Simulation summary

free-standing rutile (P42/mnm) GeO2(101) slab with 6 cation layers, 2×1 cell, with 2 H2O taken up on each face per 46 Å² cell; one-shot HSE06 on r2SCAN+rVV10 orbitals and geometries (remark: not checked against measurements; sensitive to the arrangement of H); change in ionisation energy from the bare film (from the bulk band edge, mean of both faces) -0.47 eV
α-cristobalite SiO2(101) with OSiMe3 and OH coverages of 2.4 and 2.4 nm⁻², C atom (in a molecule with no bond to the surface; bonded to H and 2 C; one of 3 alike) of intact adsorbed pyridine, coverage 0.61 per nm²; r2SCAN on r2SCAN+rVV10 geometries (remark: one of several forms of this termination); Bader charge of C (ground state) 0.17 e; Bader charge of C (with the core hole, counting its charge) -1.24 e; adsorbate's gain of Bader electrons with the core hole (which overstates the charge transfer) 0.08; range of the initial-state C 1s shifts over the like atoms (highest less lowest) 0.38 eV
indium zinc oxide (amorphous, 1 In per 3 Zn), O atom (of a hydroxyl; neighbours Zn at 1.97 Å (which has 5 O), In at 2.10 Å (6 O); H at 1.011 Å; 1.01 Å from the defect) at interstitial H (charge +1; as a hydroxyl; nearest metals Zn at 2.3 Å, In at 2.5 Å, Zn at 2.7 Å, Zn at 2.7 Å and Zn at 2.8 Å); r²SCAN (remark: not checked against measurements; a learned potential made the glass; includes a lasting rearrangement of the glass; without the cell's charged background, about 0.2 eV higher per unit of positive charge; with the core hole its sign may differ); initial-state O 1s binding-energy shift (relative to its element's mean in the defect-free film) 0.16 eV; initial-state O 1s binding-energy shift (relative to the same atom without the defect) 0.41 eV
gaseous SiHEt2, name: diethylhydridosilicon; r2SCAN-D4//ωB97X-D3(BJ) (remark: this method's mean absolute error is over its lab check's limit); adiabatic electron affinity 0.89 eV
interstitial O at the RuAl(110)/Ti(0001) coincidence interface, one solute atom per 1.26 nm², matched at 10:18 surface cells, rotated by 5.3°, Ti strained by -2.2% and -4.2%; r²SCAN (remark: this method missed its lab check; an idealized interface, with no sites tried inside the Ti; a lower, rearranged form isn't counted; the conductor would break within itself first); Rice-Wang change in the work of separation per solute atom (negative if embrittling) (solute on the RuAl fracture surface) 1.25 eV; change in the work of separation per area (solute on the RuAl fracture surface) 0.16 J/m²
Si(100)-(2×1) with H-Si-Si-H surface dimers, reaction Si-H* + AlEt3 → Si-AlEt2* + C2H6 (ligand exchange on a hydrogen-ended surface), 1.18 nm² cell; transition-state theory on r2SCAN+rVV10 (remark: not checked against measurements); log10 of the rate constant of crossing the barrier in s⁻¹ (from the adsorbed state, 100 °C) 2.0; log10 of the rate constant of crossing the barrier in s⁻¹ (from the adsorbed state, 200 °C) 4.2; log10 of the rate constant of crossing the barrier in s⁻¹ (from the adsorbed state, 300 °C) 5.7; log10 of the rate constant of crossing the barrier in s⁻¹ (from the adsorbed state, 400 °C) 6.7
V_O with 2 added H near the a-HfO2/a-InGaZn4O7 interface, 0.9 Å into the amorphous InGaZn4O7 from interface 2; HISS (remark: one site in one model; one charge is only metastable; a nearby site is lower; a lower state of another sort isn't counted; includes a wider rearrangement of the stack; the same calculation in HSE06 missed its lab check); transition level above valence band of amorphous InGaZn4O7 (+2/+1) 5.29 eV
cubic indium phosphide in #216, In self-interstitial (In_{i}), charge +2, spin 1/2, about Td symmetry, nucleus: P with 4 In at 2.54 to 2.57 Å, 6.46 Å from the atom with the most spin, mean of 12 alike; PBEsol on HSE06 geometries (remark: the isotropic part lacks core polarization; in a test radical the isotropic part was over 25% off the all-electron value); isotropic ³¹P hyperfine coupling a 15.5 MHz; axial ³¹P hyperfine coupling b (A∥ = a + 2b) 3.85 MHz
Ru(0001) slab with an ordered (2×2) overlayer of O adatoms in threefold hcp positions (¼ monolayer), surface Ru atom (bonded to 9 Ru, and to O and C of the adsorbate; 1.2 Å below the adsorbate-free surface's top heavy atom; one of 2 alike) beside reacted RuCpEt(CO)2 (split into C7H5O2Ru (on Ru) and C2H5 (on Ru)), coverage 0.99 per nm²; r2SCAN ΔSCF on r2SCAN+rVV10 geometries (remark: its lab check passed, but had no case like this; other products may be lower); core-level Ru 3d5/2 binding energy (from the Fermi level, calibrated to one measured line) 279.78 eV; core-level Ru 3d5/2 binding-energy shift (relative to the substrate's own line) -0.21 eV; initial-state part of the Ru 3d5/2 shift (relative to the substrate's own line) -0.19 eV; final-state (screening) part of the Ru 3d5/2 shift (relative to the substrate's own line) -0.02 eV
fluorinated (-111) surface of monoclinic HfO2 with 18.3 F atoms per nm², surface Hf atom (bonded to 3 O and 4 F, and to O of the adsorbate; 2.2 Å below the adsorbate-free surface's top heavy atom) beside intact adsorbed Mo(CO)6, coverage 0.76 per nm²; r2SCAN ΔSCF on r2SCAN+rVV10 geometries (remark: its lab check passed, but had no case like this; the surface is metastable, as it has a lower form; its calibration, in a metal, may not carry over; a bond of the surface opens; less sure, as electrons probably drifted into a level that the hole pulls down; less sure for a transition metal in a compound); core-level Hf 4f7/2 binding energy (from the vacuum level of the adsorbate-free surface, calibrated to one measured line) 24.70 eV
amorphous In-Ga-Zn oxide (In:Ga:Zn = 2:1:1), Zn atom (neighbours O at 1.92 and 1.93 Å; H at 1.64 and 1.65 Å; nearest metal In at 2.85 Å; 1.54 Å from the defect) at an O vacancy holding two H (charge 0; as two H on metals; the missing O was bonded to 1 In, 1 Ga and 1 Zn; nearest metals Zn at 1.5 Å, Ga at 2.0 Å, In at 2.2 Å, Ga at 2.8 Å and Zn at 3.7 Å); LAK ΔSCF on r2SCAN geometries (remark: not checked against measurements; a learned potential made the glass); core-level Zn 2p binding-energy shift (relative to its element's mean in the defect-free film) 0.31 eV
gas-phase dissociative ionization e⁻ + GaCl3(SMe2) → GaCl3 + Me2S⁺ + 2 e⁻; B2GP-PLYP-D3(BJ)//ωB97X-D3(BJ) (remark: not checked against measurements); thermochemical threshold energy at 0 K 9.76 eV